Relaxed structures from a DFT study of interstitial Be at the perfect basal screw dislocation in GaN (P63mc)

They can include metastable forms and reference structures, such as a clean host or a free molecule. Learned potentials proposed many of the starting structures, and made any amorphous part.

The defect in the dipole's cell (BeGa288N288), relaxed in r2SCAN:
577
Lattice="16.6421 -15.5336 1.5917 16.5744 15.5336 -1.592 0 0 12.7345" pbc="T T T"
N 23.263 7.471 -0.699
Ga 10.375 8.046 -0.622
N 21.401 4.92 -0.459
N 12.216 7.423 -0.473
Ga 21.428 8.112 -0.533
N 21.439 10.061 -0.499
Ga 12.248 10.608 -0.471
Ga 12.218 5.477 -0.426
Ga 17.728 5.511 -0.361
N 17.74 7.459 -0.424
Ga 15.9 8.082 -0.406
N 15.915 10.029 -0.394
Ga 17.748 10.683 -0.395
N 15.897 4.854 -0.34
N 17.757 12.631 -0.311
Ga 15.922 13.26 -0.274
N 12.198 2.251 -0.208
N 17.711 2.27 -0.209
Ga 15.879 2.906 -0.19
Ga 17.732 0.32 0.021
Ga 23.04 0.468 0.015
N 15.91 -0.328 0.087
Ga 12.237 0.307 0.156
N 3.86 2.283 0.227
Ga 15.931 -2.278 0.269
Ga 29.722 2.88 0.292
N 12.248 -2.929 0.377
Ga 21.458 -2.248 0.364
N 10.429 -0.329 0.366
Ga 10.418 -2.272 0.528
N 25.969 2.194 0.492
Ga 7.605 2.903 0.568
N 7.607 4.852 0.622
N 10.406 -5.501 0.662
Ga 23.324 -4.807 0.695
N 23.327 -2.82 0.735
Ga 26.043 5.472 0.693
N 27.039 -5.545 0.947
Ga 6.705 -4.836 0.938
Ga 24.166 2.936 0.909
N 24.197 4.891 0.93
Ga 24.204 8.096 0.876
N 6.697 -2.883 0.966
Ga 27.091 -2.434 1.004
Ga 9.439 5.479 0.967
N 9.432 7.431 0.961
N 27.137 -0.516 1.149
Ga 20.479 5.542 1.138
N 20.496 7.486 1.071
Ga 13.144 8.053 1.129
N 13.164 9.993 1.13
Ga 20.508 10.693 1.11
N 28.925 -2.993 1.228
Ga 4.862 -2.261 1.181
N 9.389 2.241 1.233
N 13.143 4.843 1.187
N 18.65 4.877 1.233
Ga 14.977 5.489 1.242
N 14.985 7.435 1.185
Ga 18.657 8.106 1.162
N 18.669 10.053 1.188
Ga 14.994 10.659 1.201
Ga 6.648 0.356 1.327
N 20.461 2.291 1.268
N 15.009 12.604 1.298
Ga 18.67 13.274 1.291
N 4.845 -0.311 1.405
N 14.96 2.259 1.417
Ga 13.127 2.898 1.374
Ga 18.633 2.926 1.357
N 32.576 -0.326 1.501
Ga 1.171 0.333 1.509
Ga 20.469 0.334 1.549
Ga 28.867 0.252 1.484
N 18.649 -0.316 1.641
Ga 14.988 0.311 1.664
N 14.996 -13.269 1.781
Ga 18.678 -12.606 1.781
N 13.169 -0.334 1.763
N 18.694 -10.656 1.935
N 15.009 -2.922 1.88
Ga 13.172 -2.282 1.94
Ga 18.698 -2.265 1.865
N 28.759 2.202 1.871
Ga 4.793 2.934 1.856
Ga 14.998 -10.046 1.961
Ga 20.531 -10.013 2.012
N 15.001 -8.094 2.009
Ga 18.696 -7.436 2.014
N 18.707 -5.486 1.988
Ga 15.008 -4.872 1.988
N 20.544 -2.886 1.978
Ga 9.446 0.314 1.95
N 6.589 2.247 2.037
N 13.16 -10.702 2.05
N 20.537 -8.063 2.101
Ga 13.159 -7.47 2.089
N 13.171 -5.517 2.082
Ga 20.547 -4.838 2.063
Ga 26.897 2.762 2.133
N 9.467 -2.905 2.162
Ga 6.661 5.493 2.205
N 9.466 -8.101 2.265
Ga 24.235 -7.45 2.317
N 24.25 -5.492 2.303
Ga 9.476 -4.854 2.264
Ga 23.206 0.489 2.333
N 26.945 4.762 2.262
Ga 24.34 -2.291 2.408
N 7.638 -5.483 2.505
Ga 26.112 -4.93 2.535
Ga 7.646 -2.251 2.547
Be 26.417 -0.531 2.535
Ga 23.254 5.527 2.534
N 23.262 7.476 2.483
N 26.155 -3.008 2.613
N 23.228 2.429 2.614
N 10.383 4.84 2.597
Ga 10.376 8.053 2.571
Ga 21.427 8.116 2.648
N 24.789 -0.449 2.735
N 21.405 4.918 2.725
N 12.216 7.424 2.715
N 21.438 10.064 2.685
Ga 12.244 10.623 2.718
N 3.932 -2.891 2.771
N 7.693 -0.308 2.762
Ga 10.372 2.897 2.822
Ga 21.387 2.971 2.812
N 15.897 4.857 2.845
Ga 12.218 5.478 2.76
Ga 17.727 5.512 2.82
N 17.739 7.46 2.759
Ga 15.899 8.084 2.779
N 15.912 10.031 2.793
Ga 17.745 10.686 2.789
Ga 29.816 -2.301 2.855
N 17.75 12.634 2.873
Ga 15.912 13.262 2.908
N 29.841 -0.358 3.041
Ga 3.91 0.347 3.048
N 12.199 2.251 2.977
N 17.711 2.275 2.972
Ga 15.879 2.909 2.991
N 2.092 -0.311 3.075
Ga 31.632 0.312 3.103
N 21.503 -0.278 3.174
Ga 17.727 0.327 3.204
N 15.911 -0.328 3.272
Ga 12.239 0.307 3.342
N 17.756 -13.254 3.353
Ga 15.918 -12.623 3.382
N 3.86 2.283 3.409
N 15.929 -10.674 3.538
Ga 17.766 -10.025 3.532
N 17.772 -2.907 3.468
Ga 15.931 -2.278 3.453
Ga 29.702 2.875 3.462
N 21.46 -10.649 3.606
N 17.77 -8.074 3.601
Ga 15.926 -7.454 3.598
N 15.937 -5.503 3.583
Ga 17.775 -4.857 3.567
N 12.248 -2.928 3.56
Ga 21.513 -2.222 3.551
N 10.431 -0.329 3.551
Ga 12.209 -10.086 3.662
N 12.224 -8.122 3.687
Ga 21.469 -7.434 3.707
N 21.485 -5.481 3.673
Ga 12.245 -4.875 3.675
Ga 10.418 -2.272 3.711
Ga 10.395 -7.456 3.839
N 10.405 -5.503 3.844
Ga 7.604 2.903 3.751
N 7.608 4.852 3.805
N 23.305 -8.086 3.89
Ga 23.324 -4.848 3.888
N 23.33 -2.889 3.943
N 25.902 2.289 3.872
Ga 26.04 5.481 3.874
Ga 6.706 -4.839 4.119
N 6.696 -2.885 4.149
N 27.169 -0.461 4.063
N 24.178 4.95 4.142
N 9.434 7.427 4.147
Ga 24.201 8.096 4.06
N 27.04 -5.536 4.153
Ga 24.127 3.032 4.152
Ga 9.44 5.477 4.151
Ga 27.094 -2.368 4.26
Ga 25.517 0.437 4.266
Ga 20.478 5.549 4.315
N 20.496 7.49 4.254
Ga 13.143 8.063 4.315
Ga 18.655 8.108 4.345
N 13.16 10.006 4.319
Ga 20.506 10.695 4.293
N 28.919 -2.974 4.425
Ga 4.861 -2.262 4.364
N 9.388 2.241 4.415
N 20.457 2.305 4.448
N 13.144 4.844 4.372
N 18.65 4.883 4.416
Ga 14.978 5.492 4.427
N 14.983 7.439 4.37
N 18.668 10.055 4.371
Ga 14.989 10.667 4.387
Ga 6.647 0.356 4.511
Ga 18.622 2.934 4.536
N 15 12.616 4.485
Ga 18.667 13.276 4.473
N 4.844 -0.312 4.588
Ga 28.827 0.277 4.631
N 14.964 2.261 4.602
Ga 13.13 2.899 4.558
N 32.551 -0.323 4.682
Ga 1.155 0.332 4.691
Ga 20.47 0.36 4.677
N 18.673 -0.314 4.805
N 13.174 -0.333 4.948
Ga 14.995 0.313 4.851
N 14.981 -13.27 4.958
Ga 18.677 -12.607 4.963
Ga 18.706 -2.267 5.041
Ga 4.792 2.933 5.04
N 18.695 -10.657 5.117
Ga 14.993 -10.048 5.139
N 15.01 -2.92 5.064
N 20.553 -2.883 5.145
Ga 13.173 -2.282 5.123
Ga 9.444 0.314 5.132
N 28.755 2.229 5.058
N 13.154 -10.704 5.23
Ga 20.531 -10.014 5.196
N 14.999 -8.095 5.191
Ga 18.696 -7.435 5.197
N 18.708 -5.483 5.17
Ga 15.008 -4.871 5.17
Ga 20.549 -4.84 5.237
N 6.588 2.247 5.22
N 20.536 -8.064 5.285
Ga 13.157 -7.469 5.264
N 13.171 -5.516 5.261
N 9.466 -2.906 5.345
N 9.464 -8.095 5.446
Ga 9.475 -4.855 5.446
Ga 26.94 2.892 5.375
Ga 6.66 5.492 5.387
Ga 24.244 -7.45 5.505
N 24.266 -5.491 5.495
Ga 24.333 -2.291 5.549
N 26.963 4.844 5.46
N 7.637 -5.482 5.689
Ga 26.117 -4.886 5.734
Ga 7.646 -2.251 5.729
N 24.558 -0.34 5.696
Ga 23.241 5.555 5.744
N 23.257 7.492 5.679
N 26.149 -2.93 5.844
N 23.152 2.385 5.8
N 10.384 4.838 5.78
Ga 10.375 8.059 5.752
Ga 21.42 8.123 5.836
N 7.692 -0.308 5.944
N 21.395 4.932 5.914
Ga 12.217 5.481 5.942
N 12.214 7.427 5.897
N 17.74 7.462 5.944
N 21.436 10.068 5.869
Ga 12.234 10.646 5.903
N 3.929 -2.889 5.954
Ga 29.806 -2.287 6.044
Ga 22.979 0.534 6.018
Ga 10.371 2.896 6.005
Ga 21.321 3.008 6.014
N 15.9 4.857 6.029
Ga 17.73 5.514 6.007
Ga 15.899 8.088 5.962
N 15.911 10.036 5.976
Ga 17.744 10.688 5.973
N 17.748 12.636 6.057
Ga 15.91 13.267 6.093
N 29.775 -0.336 6.224
Ga 3.905 0.347 6.229
N 12.198 2.251 6.158
N 17.722 2.275 6.157
Ga 15.884 2.908 6.176
N 2.085 -0.309 6.255
Ga 31.603 0.314 6.282
N 21.386 -0.315 6.373
Ga 17.76 0.327 6.39
N 17.751 -13.255 6.532
N 15.934 -0.324 6.453
Ga 12.235 0.307 6.522
Ga 15.914 -12.624 6.556
N 17.778 -2.902 6.647
Ga 15.935 -2.275 6.634
N 3.858 2.282 6.592
Ga 29.727 2.9 6.633
N 15.928 -10.674 6.716
Ga 17.765 -10.025 6.712
Ga 17.777 -4.854 6.75
N 12.247 -2.928 6.742
Ga 21.493 -2.275 6.742
N 10.428 -0.329 6.732
N 21.46 -10.651 6.788
Ga 12.229 -10.051 6.843
N 17.77 -8.075 6.782
Ga 15.927 -7.451 6.778
N 15.938 -5.5 6.764
N 12.23 -8.098 6.869
Ga 21.469 -7.432 6.889
N 21.485 -5.474 6.854
Ga 12.245 -4.875 6.856
Ga 10.417 -2.272 6.893
Ga 7.604 2.903 6.934
Ga 10.393 -7.451 7.021
N 10.404 -5.5 7.028
N 25.917 2.281 6.996
N 7.607 4.851 6.988
N 23.303 -8.088 7.071
Ga 23.327 -4.843 7.065
N 23.331 -2.87 7.093
Ga 25.622 0.355 7.118
Ga 26.026 5.508 7.062
N 27.038 -5.529 7.334
Ga 6.703 -4.835 7.302
N 6.695 -2.882 7.331
N 24.172 4.898 7.32
Ga 9.439 5.476 7.333
N 9.433 7.427 7.327
Ga 24.196 8.116 7.251
Ga 24.127 2.966 7.382
N 20.495 7.488 7.443
Ga 4.86 -2.26 7.546
Ga 27.086 -2.284 7.506
Ga 20.478 5.547 7.519
Ga 13.141 8.067 7.495
Ga 18.655 8.109 7.53
N 13.157 10.012 7.497
Ga 20.507 10.698 7.478
N 28.902 -2.944 7.613
N 9.388 2.241 7.599
N 13.143 4.844 7.553
N 18.652 4.879 7.603
Ga 14.975 5.493 7.608
N 14.981 7.441 7.552
N 18.67 10.055 7.553
Ga 14.989 10.669 7.571
Ga 6.646 0.356 7.693
N 20.464 2.298 7.65
Ga 13.127 2.899 7.739
Ga 18.626 2.929 7.733
N 15.001 12.617 7.671
Ga 18.669 13.277 7.656
N 4.842 -0.31 7.769
N 14.959 2.259 7.78
N 27.157 -0.376 7.887
N 32.541 -0.317 7.857
Ga 1.151 0.333 7.87
Ga 28.897 0.33 7.872
N 18.693 -0.311 8.006
Ga 14.988 0.311 8.023
Ga 20.507 0.361 7.967
N 14.988 -13.269 8.137
Ga 18.675 -12.608 8.144
N 13.169 -0.334 8.125
N 15.01 -2.92 8.242
Ga 18.7 -2.265 8.229
N 28.795 2.275 8.231
Ga 4.79 2.933 8.223
N 18.693 -10.658 8.298
Ga 15.004 -10.038 8.32
N 20.543 -2.888 8.333
Ga 13.173 -2.282 8.304
Ga 9.444 0.314 8.316
N 13.168 -10.683 8.406
Ga 20.53 -10.016 8.378
N 15.004 -8.088 8.373
Ga 13.163 -7.457 8.448
Ga 18.694 -7.438 8.379
N 13.172 -5.508 8.444
N 18.705 -5.487 8.352
Ga 15.01 -4.869 8.352
Ga 20.545 -4.848 8.427
N 6.587 2.247 8.403
N 20.535 -8.067 8.465
N 9.467 -2.902 8.528
Ga 26.968 2.924 8.506
N 9.454 -8.077 8.632
Ga 9.476 -4.85 8.63
N 26.973 4.868 8.62
Ga 6.659 5.488 8.571
Ga 24.239 -7.455 8.686
N 24.257 -5.5 8.671
Ga 24.328 -2.275 8.714
N 24.583 -0.345 8.654
N 7.635 -5.47 8.875
Ga 26.108 -4.898 8.915
Ga 7.645 -2.249 8.913
Ga 23.251 5.539 8.927
N 23.261 7.482 8.859
Ga 10.374 8.05 8.934
N 26.127 -2.966 9.032
N 23.188 2.281 9.019
N 10.383 4.838 8.963
Ga 21.425 8.121 9.021
N 3.931 -2.887 9.138
N 7.691 -0.307 9.127
N 21.412 4.902 9.099
Ga 12.217 5.478 9.124
N 12.214 7.423 9.078
N 17.739 7.46 9.126
Ga 15.899 8.085 9.144
N 21.438 10.067 9.053
Ga 12.232 10.638 9.085
Ga 29.809 -2.277 9.235
Ga 10.371 2.895 9.189
Ga 21.378 2.956 9.217
N 15.894 4.857 9.21
Ga 17.724 5.513 9.19
N 15.915 10.032 9.155
Ga 17.748 10.686 9.156
N 17.756 12.634 9.239
N 12.199 2.25 9.341
N 17.703 2.273 9.336
Ga 15.921 13.265 9.276
N 2.086 -0.308 9.434
N 29.826 -0.329 9.443
Ga 3.906 0.348 9.411
Ga 15.873 2.909 9.357
Ga 31.636 0.32 9.485
N 15.903 -0.33 9.627
N 21.461 -0.309 9.592
Ga 17.718 0.325 9.561
Ga 26.142 0.288 9.637
N 17.753 -13.254 9.715
Ga 15.918 -12.621 9.74
Ga 12.238 0.306 9.705
Ga 23.235 0.41 9.677
N 17.769 -2.912 9.826
Ga 15.929 -2.279 9.817
N 3.858 2.283 9.776
Ga 29.741 2.905 9.829
N 15.93 -10.671 9.9
Ga 17.767 -10.026 9.896
N 15.935 -5.5 9.948
Ga 17.774 -4.86 9.933
N 12.249 -2.926 9.926
Ga 21.48 -2.268 9.932
N 10.43 -0.328 9.916
N 21.457 -10.651 9.972
Ga 12.241 -10.041 10.021
N 17.771 -8.076 9.966
Ga 15.928 -7.45 9.963
N 21.479 -5.489 10.035
Ga 12.247 -4.872 10.042
N 12.234 -8.09 10.051
Ga 21.467 -7.44 10.072
Ga 10.418 -2.271 10.078
N 26.009 2.244 10.084
Ga 7.603 2.902 10.118
Ga 10.397 -7.445 10.206
N 10.406 -5.495 10.211
Ga 23.316 -4.848 10.238
N 23.308 -2.888 10.244
N 7.605 4.849 10.172
Ga 26.045 5.51 10.241
N 23.302 -8.093 10.254
Ga 24.201 8.108 10.433
N 27.036 -5.542 10.513
Ga 6.704 -4.83 10.489
N 6.696 -2.879 10.516
Ga 24.195 2.954 10.517
N 24.207 4.896 10.486
Ga 9.437 5.475 10.516
N 9.427 7.425 10.509
N 20.496 7.483 10.62
Ga 4.861 -2.259 10.731
Ga 27.065 -2.321 10.671
N 13.143 4.842 10.737
Ga 20.477 5.54 10.691
N 14.984 7.436 10.735
Ga 13.144 8.057 10.675
Ga 18.656 8.105 10.713
N 13.166 9.999 10.671
N 18.671 10.052 10.737
Ga 20.508 10.694 10.663
N 28.895 -2.952 10.796
N 9.388 2.241 10.783
N 20.431 2.286 10.818
N 18.646 4.879 10.782
Ga 14.976 5.489 10.793
Ga 14.995 10.661 10.751
N 15.016 12.607 10.849
Ga 18.672 13.275 10.841
Ga 6.647 0.356 10.877
Ga 13.127 2.897 10.924
Ga 18.613 2.929 10.907
N 27.142 -0.401 11.027
N 4.842 -0.31 10.952
N 32.568 -0.321 11.05
N 14.96 2.258 10.967
Ga 1.167 0.335 11.058
Ga 20.417 0.339 11.1
Ga 28.913 0.297 11.08
N 18.614 -0.326 11.16
Ga 14.99 0.31 11.212
N 15.002 -13.264 11.326
Ga 18.675 -12.606 11.329
N 13.169 -0.334 11.312
N 15.011 -2.92 11.429
Ga 18.692 -2.272 11.409
N 28.81 2.248 11.417
Ga 4.791 2.932 11.407
N 18.692 -10.656 11.484
Ga 15.007 -10.038 11.507
N 18.699 -5.494 11.538
Ga 15.011 -4.869 11.539
N 20.529 -2.92 11.508
Ga 13.173 -2.282 11.49
Ga 9.445 0.314 11.5
N 13.169 -10.68 11.592
Ga 20.531 -10.014 11.564
N 15.006 -8.088 11.558
Ga 13.164 -7.459 11.636
Ga 18.692 -7.441 11.565
N 13.172 -5.509 11.63
Ga 20.541 -4.86 11.607
N 24.339 -0.303 11.595
N 6.587 2.247 11.588
N 20.536 -8.064 11.654
N 9.467 -2.904 11.713
Ga 26.977 2.888 11.659
N 9.463 -8.075 11.815
Ga 9.477 -4.853 11.816
N 26.976 4.839 11.798
Ga 6.659 5.489 11.756
Ga 24.23 -7.455 11.871
N 24.234 -5.5 11.855
Ga 24.265 -2.228 11.856
N 7.636 -5.475 12.057
Ga 26.083 -4.917 12.079
Ga 7.646 -2.25 12.098
N 23.165 2.371 12.1
N 10.382 4.84 12.147
Ga 23.257 5.519 12.093
N 26.069 -2.986 12.169
N 3.933 -2.89 12.322
N 7.692 -0.307 12.312
Ga 29.827 -2.295 12.411
Ga 10.371 2.897 12.373
Ga 21.361 2.977 12.36
Ga 26.017 0.271 12.55
N 29.857 -0.352 12.623
N 2.095 -0.31 12.622
Ga 3.912 0.348 12.597
N 21.26 -0.351 12.668
Ga 31.651 0.316 12.67
N 17.757 -13.253 12.903
Ga 15.92 -12.621 12.933
N 17.772 -2.908 13.018
N 15.929 -10.672 13.088
Ga 17.766 -10.026 13.084
N 15.936 -5.501 13.134
Ga 17.775 -4.858 13.119
N 21.458 -10.652 13.157
Ga 12.24 -10.054 13.21
N 12.235 -8.101 13.236
N 17.77 -8.076 13.153
Ga 15.927 -7.452 13.15
N 21.487 -5.469 13.226
Ga 12.246 -4.876 13.228
Ga 21.471 -7.427 13.26
N 23.301 -8.092 13.441
Ga 10.398 -7.453 13.394
